Formula	Space group	Theory	Remark	Result
Zn3GaAlO6	R3m	LDA	-	hole mass (harmonic mean over directions) 1.084 m_e
triclinic K2Bi2O5	P1, No. 1	PBEsol	doubtful	hole mass (harmonic mean over directions) 3.565 m_e
rhombohedral Cs2Na2CdP2	R-3m, No. 166	SCAN+rVV10	doubtful	hole mass (harmonic mean over directions) 1.750 m_e
trigonal CsSrGaCl6	P312, No. 149	PBEsol	doubtful	hole mass (harmonic mean over directions) 8.962 m_e
triclinic Cu2InScSe3S	P1, No. 1	LDA	-	hole mass (harmonic mean over directions) 1.575 m_e
Sb2ScAlO6	R3m	HLE17	-	hole mass (harmonic mean over directions) 1.826 m_e
NaZnCdAlSe3S	P1	LDA	doubtful	hole mass (harmonic mean over directions) 0.381 m_e
tetragonal Rb2GeF4Br2	I4/mmm, No. 139	r2SCAN	-	hole mass (harmonic mean over directions) 3.374 m_e
trigonal BaMgCu2V2O8	P-3, No. 147	r2SCAN	-	hole mass (harmonic mean over directions) 3.281 m_e
rhombohedral Rb3K3TeS2Se3	R3, No. 146	r2SCAN	-	hole mass (harmonic mean over directions) 2.175 m_e; highest zone-centre vibration of the computed cell 359.9 cm⁻¹; energy of mixing from RbKTeSe and RbKSSe in the P3m1 structure 6.637 meV/atom
monoclinic YInGaAlSb4	Pm, No. 6	r2SCAN	-	hole mass (harmonic mean over directions) 0.735 m_e
orthorhombic Y2Se2Te	Immm, No. 71	rSCAN	doubtful	hole mass (harmonic mean over directions) 0.579 m_e